GaAs, defect pair of interstitial hydrogen and gallium on the arsenic site, charge 0, spin 1/2, about Cs symmetry, nucleus: As with 4 Ga at 2.44 to 2.47 Å, 3.95 Å from the atom with the most spin, mean of 2 alike / HSE06 (remark: the isotropic part lacks core polarization; in a test radical the isotropic part was over 25% off the all-electron value) / arsenic-75 hyperfine tensor eigenvalue with the smallest absolute value 18.0 MHz / ⁷⁵As A-tensor principal value (second largest in magnitude) 18.6 MHz / ⁷⁵As principal hyperfine coupling constant of largest magnitude 59.2 MHz